Calculated properties

Within transition-state theory on r2SCAN+rVV10, the ligand transfer F* + CH3OH → OCH3* + HF, which hands OCH3 to a top Si atom (originally bonded to 3 O and 1 F) on α-cristobalite SiO2(101) with 4.9 F per nm² (1.63 nm² cell) (remark: this method missed its lab check on barriers) is found to have a log10 of the rate of crossing the barrier in s⁻¹ (from the gas at 1 Torr, per free site, 150 °C) of -7.3, a log10 of the rate of crossing the barrier in s⁻¹ (from the gas at 1 Torr, per free site, 250 °C) of -5.7, a log10 of the rate of crossing the barrier in s⁻¹ (from the gas at 1 Torr, per free site, 350 °C) of -4.6, a log10 of the rate constant of crossing the barrier in s⁻¹ (from the adsorbed state, 150 °C) of -1.3, a log10 of the rate constant of crossing the barrier in s⁻¹ (from the adsorbed state, 250 °C) of 1.1 and a log10 of the rate constant of crossing the barrier in s⁻¹ (from the adsorbed state, 350 °C) of 2.8.

a Si vacancy near the interface of pseudomorphic Ge on Si(001) (3.4 Å into the Si from interface 1, at a site bonded to 4 Si) was studied in HISS (remark: one site in one model; a nearby site is lower; a lower state of another sort isn't counted; the defect moves or rebonds away from this site; the same calculation in HSE06 missed its lab check), where its transition level above valence band of Ge (-1/-2) equals 0.14 eV.

An In atom (bonded to 6 O at 2.06 to 2.34 Å) in amorphous multicomponent oxide with In, Ga and Zn cations in a mole ratio of 1:2:1 (defect-free, melt-quenched sample 7) was studied in r2SCAN with semicore states (remark: such values missed their lab check, which had only other elements; a learned potential made the glass), where its quadrupole coupling C_Q of ¹¹⁵In equals 237 MHz.

A substitutional boron impurity at the arsenic site (B<sub>As</sub>) in monoclinic arsenic triselenide (As<sub>2</sub>Se<sub>3</sub>) [C2/m, #12] (4i lattice site, nearest-neighbour shell of 6 Se atoms, mean separation 2.69 Å) was studied in r2SCAN+rVV10 with HSE06 band edges (remark: unreliable, as a larger cell changes the relaxation energy greatly; this method missed its lab check on levels), where its relaxation energy (electron capture at charge -1) equals 0.80 eV.

Within harmonic transition-state theory on RPBE//rev-vdW-DF2, the reaction MoO2Cl2* → MoO2Cl* + Cl* on Si-terminated tetragonal MoSi2(112) precovered with 4.0 N(CH3)2 per nm² (1.24 nm² cell) (remark: the surface itself rearranges; it may split as it lands; the saddle has no imaginary mode on a rigid slab; may be too fast, as any rise to the separated fragments isn't counted) is found to have a log10 of the forward rate constant in s⁻¹ (200 °C) of 10.7, a log10 of the forward rate constant in s⁻¹ (300 °C) of 11.1 and a log10 of the forward rate constant in s⁻¹ (400 °C) of 11.3.

Within r²SCAN, an In atom (bonded to 6 O; 3.40 Å from the defect) at an O vacancy holding one H (charge -1; as H on metal; the missing O was bonded to 2 In and 2 Ga; nearest metals Ga at 1.6 Å, Ga at 1.7 Å, In at 2.5 Å, In at 2.9 Å and In at 3.5 Å) in amorphous multicomponent oxide with In, Ga and Zn cations in a mole ratio of 3:2:1 (remark: not checked against measurements; a learned potential made the glass; metals trap two of the electrons, and in HSE06 such forms are almost never as stable as charge +1; includes a lasting rearrangement of the glass; without the cell's charged background, about 0.2 eV higher per unit of positive charge; with the core hole its sign may differ) is found to have an initial-state In 1s binding-energy shift (relative to its element's mean in the defect-free film) of -0.35 eV and an initial-state In 1s binding-energy shift (relative to the same atom without the defect) of 0.02 eV.

Within r2SCAN on r2SCAN+rVV10 geometries, 2H-WSe2 (P63/mmc) with Hf on 4.17% of the W sites (6.7×10²⁰ cm⁻³) (bulk layered crystal, periodic array of neutral dopants, at the undoped r2SCAN+rVV10 lattice, no spin-orbit coupling) (remark: not checked against measurements) is found to have a shift of the valence band edge on doping (aligned at the host's cores) of 0.128 eV, a spectral weight kept by the valence band edge of 86 %, a share of the valence band edge on Hf of 3.8 %, a shift of the conduction band edge on doping (aligned at the host's cores) of 0.049 eV, a spectral weight kept by the conduction band edge of 95 % and a share of the conduction band edge on Hf of 0.4 %.

Within optB88-vdW//rev-vdW-DF2, MoO<sub>2</sub>Cl on Mo<sub>3</sub>Si(110) with Si termination and an O precoverage of 11.8 per nm² (simulation cell of 1.35 nm² in the surface plane) (remark: the same calculation in rev-vdW-DF2 missed its lab check on clean surfaces; the surface itself rearranges; the layer rearranges into a higher form than its reference, and a lower one may exist; the layer has a lower arrangement that the search missed) is found to have an adsorption energy (negative if bound) of -3.81 eV.

the process H<sub>2</sub>O<sub>2</sub> + SnF<sub>3</sub>(OSi(OH)<sub>3</sub>) → SnF<sub>3</sub>(OOH) + Si(OH)<sub>4</sub> in the aqueous phase (non-ionized species at 1 mol·L⁻¹ in pure water, solvent not modeled explicitly) was studied in ωB97M-V/SMD//B3LYP-D4 (remark: checked against only a few measurements), where its Gibbs energy of reaction at 25 °C equals 21.3 kJ/mol and its electronic energy of reaction equals 30.1 kJ/mol.

O vacancy with added S near the amorphous SiO<sub>2</sub>/amorphous InGaZnO<sub>4</sub> interface (in the amorphous InGaZnO<sub>4</sub>, 6.4 Å away from interface 1) was studied in HSE06 (remark: one site in one model; the passivant doesn't stay bonded at the defect), where its net spin moment (charge state +6) equals 0.00 μB, its length of the S atom's shortest bond, to O (charge state +6) equals 1.525 Å and its intrinsic atomic orbital (IAO) charge of the S atom (charge state +6) equals 1.74 e.

Within optB88-vdW//rev-vdW-DF2, the reaction AlI2* → AlI* + I* on Al/Cu-terminated θ-CuAl2(101) (remark: the same calculation in rev-vdW-DF2 missed its lab check) is found to have an activation barrier from the adsorbed reactant of 0.27 eV.

Within LAK with a full core hole on r2SCAN geometries, an O atom (neighbours In at 2.08 Å (which has 6 O), In at 2.11 Å (6 O), In at 2.26 Å (7 O)) in amorphous In-Ga-O with In:Ga = 2:1 (quenched, defect-free, sample ID 2, 1 eV broadening applied, energy calibrant: measured ZnO peak) (remark: such values missed their lab check; a learned potential made the glass) is found to have an onset of the O K-edge absorption (where the cross-section reaches 0.25 Mb) of 531.19 eV, a centroid of the O K-edge absorption (over 528 to 548 eV) of 538.22 eV, a peak energy of the O K-edge absorption (1st of 4 peaks) of 532.9 eV, a peak energy of the O K-edge absorption (2nd of 4 peaks) of 535.9 eV, a peak energy of the O K-edge absorption (3rd of 4 peaks) of 539.3 eV and a peak energy of the O K-edge absorption (4th of 4 peaks) of 546.3 eV.

Within r²SCAN, a Ga atom (with a share of the trapped electrons; neighbours O at 1.83, 1.92 and 1.96 Å; nearest metal Ga at 2.51 Å; 1.61 Å from the defect) at an O vacancy (charge 0; the missing O was bonded to 3 Ga; nearest metals Ga at 1.6 Å, Ga at 1.6 Å, Ga at 2.7 Å, Ga at 3.1 Å and Ga at 3.6 Å) in Ga<sub>2</sub>O<sub>3</sub> (amorphous) (remark: a learned potential made the glass) is found to have a gain of s electrons in the atom's sphere (relative to the same atom without the defect) of 0.09.

Diffusion of interstitial phosphorus in tetragonal ruthenium dioxide (RuO<sub>2</sub>) [P4<sub>2</sub>/mnm, #136] was studied in PBEsol on rescaled r2SCAN geometries (remark: not checked against measurements; run without spin, though r2SCAN would give the crystal moments; a lower path may have been missed), where its migration barrier for diffusion in three dimensions (without zero-point energy) equals 1.87 eV and its migration barrier for diffusion in three dimensions (with zero-point energy from r2SCAN) equals 1.83 eV.

The recoil ejection of TiCl from the surface of TiN(100) with 3 Cl substituted for each N at 1.4 per nm², from the bare surface (collective outward surface-normal recoil of 9.946 eV on TiCl with its co-shared ligands, 4 Ti-N and 3 Cl-Ti substrate bonds, Ti 2.53 Å below the highest atom, 0.71 nm² cell, 0 K, one trajectory) was studied in r2SCAN molecular dynamics, where its gain in potential energy (at 100.04 fs) equals 5.01 eV, its gain in potential energy (at 118.9 fs) equals 5.35 eV, its gain in potential energy (at 135.15 fs) equals 5.51 eV, its gain in potential energy (at 154.79 fs) equals 6.46 eV and its gain in potential energy (at 180.05 fs) equals 7.13 eV.

the reaction AlCl3* → AlCl2* + Cl* on Al-terminated γ-TiAl(110) precovered with 8.8 Cl per nm² (simulation cell of 1.37 nm² in the surface plane) was studied in harmonic transition-state theory on r2SCAN+rVV10//rev-vdW-DF2 (remark: the same calculation in rev-vdW-DF2 missed its lab check on clean surfaces' barriers; the surface itself rearranges; the layer rearranges into a higher form than its reference, and a lower one may exist; an adsorbed state may be short-lived; the layer has a lower arrangement that the search missed; the search may have missed a lower arrangement of the layer; may include a further rebuilding of the surface; the layer is metastable; only an estimate, as no saddle converged; the slab's lower magnetic state isn't used; may be too fast, as any rise to the separated fragments isn't counted), where its log10 of the forward rate constant in s⁻¹ (200 °C) equals -0.5, its log10 of the forward rate constant in s⁻¹ (300 °C) equals 1.8 and its log10 of the forward rate constant in s⁻¹ (400 °C) equals 3.5.